First-principles data

[rev-vdW-DF2//r2SCAN+rVV10] Cu(100) at zero adsorbate coverage, 1.01 nm² surface cell: E_vac − E_F = 4.76 eV
[rev-vdW-DF2] hydroxylated (0001) surface of α-quartz SiO2 (geminal silanols, 9.7 OH/nm²), ordered monolayer of the aminosilane C22H49NSi (O-H* + R-SiMe2(NMe2) → O-SiMe2R* + HNMe2, R = octadecyl), 1.95 molecules per square nanometre, with 2 in the computational cell (remark: this kind of calculation missed its lab check): film thickness from the topmost atom of the uncoated substrate to the topmost atom of the monolayer, ignoring hydrogen = 10.8 Å
[r2SCAN on PBEsol geometries] vanadium trialuminide (Al3V) (space group I4/mmm), randomly placed Al atoms on V sites, D0_22 phase, defects on 25% of V sites, or 6.2 per 100 total sites: rough proportion of the projected density of states (PDOS) at the Fermi energy due to aluminum = 18 %, rough proportion of the projected density of states (PDOS) at the Fermi energy due to vanadium = 82 %
[r2SCAN+rVV10] a free-standing (001) film of 4 cation layers cut from monoclinic (P21/c) HfO2, with 2 H2O taken up on each face per 26 Å² cell (remark: not checked against measurements): interlayer spacing between cation layers 1 and 2 (numbered from the surface, averaged over both faces) = 2.619 Å, interlayer spacing between cation layers 2 and 3 (numbered from the surface, averaged over both faces) = 2.595 Å
[r2SCAN+rVV10] (100)-oriented 180° domain boundary in polar orthorhombic Hf0.75Ce0.25O2, space group Pca2_1, with the tetragonal pattern kept and the polar layers shifted by half a cell, cations ordered with one Ce in each 12-atom cell (remark: not checked against measurements): polarization step across the wall, oxygen staying in its cation tetrahedron = 96.8 μC/cm², wall-normal expansion = 5 pm
[r2SCAN] amorphous In-Ga-Zn oxide (In:Ga:Zn = 2:1:1), Zn atom (bonded to 4 O; 3.08 Å from the defect) at an O vacancy (charge 0; the missing O was bonded to 2 In, 1 Ga and 1 Zn; nearest metals Ga at 1.7 Å, In at 2.0 Å, In at 2.2 Å, Zn at 2.2 Å and Zn at 3.1 Å) (remark: such values missed their lab check; a learned potential made the glass; it may ionize in a larger cell): ⁶⁷Zn quadrupolar coupling constant C_Q = 23.0 MHz, η (EFG) = 0.76
[ωB97M-V/SMD//B3LYP-D4] aqueous cleavage of the Si-O bond of Si(OH)2-O in the ring Si(OH)2O(Si(OH)2O)2 (a cluster model of strained SiO2) by OH⁻, 3 additional explicit H₂O, etchant at 1 mol L⁻¹, associative reaction path (remark: this method missed its lab check; the change with temperature is unreliable): ΔG‡(80 °C, largest rise from reactants or any earlier minimum) = 58.9 kJ mol⁻¹, log10 of the per-bond transition state theory rate in s⁻¹ at 80 °C in 1 M etchant = 4.2
[ωB97M-V//ωB97X-D3(BJ)] gas-phase dissociation In(C5Me5)Me2⁻ (rearranged) → InMe2 + C5Me5⁻ (remark: not checked against measurements): E_diss at 0 K = 1.53 eV
[r2SCAN+rVV10] H-terminated Si(100)-(2×1) (one H per dimer atom), etch step (*Si)2(*SiH)SiBr + HF(g) → (*Si)2SiBrF + *SiH2 (HF breaking the Si-Si dimer bond), 1.18 nm² surface cell: outward dipole moment of the cell at the TS relative to the unreacted surface = -0.02 e Å, Hirshfeld atomic charge q(F) of the reacting atom at the TS = -0.12 e, Hirshfeld atomic charge q(H) of the reacting atom at the TS = 0.06 e, change Δp in the outward component of the cell's electric dipole moment from the starting surface to the final state with products adsorbed = 0.00 e Å
[rev-vdW-DF2] sublimation Al2(C8H15N2)2(Et)4(s) → Al2(C8H15N2)2(Et)4(g) (C8H15N2 has SMILES CCC(C)N=C1CCC[N-]1), molecular solid, P21/c, 2 f.u. per primitive cell (remark: this method missed its lab check on differences between like compounds; this functional's sublimation energies depend on the pseudopotentials): static-lattice sublimation energy = 166.9 kJ mol⁻¹, sublimation enthalpy at 298 K from the static energy with a −2RT correction = 161.9 kJ mol⁻¹, static sublimation energy without molecular relaxation = 174.9 kJ mol⁻¹, intramolecular energy change on going from the crystal conformation to the relaxed gas-phase conformation = -8.0 kJ mol⁻¹
[rev-vdW-DF2] bond-breaking step that turns adsorbed SiHF into adsorbed SiH plus fluorine adatom on Co/Si-terminated CoSi(100) (remark: not checked against measurements): ΔE_rxn (species adsorbed separately) = 0.33 eV
[LDA] Be-doped wurtzite Al0.75Sc0.25N with 12.5% cation substitution and compensating N vacancies on 4.17% of N sites, zero stress, one Al30Sc12Be6N46 special quasirandom structure (SQS): piezoelectrically stiffened longitudinal sound velocity along the c axis = 8.40 km s⁻¹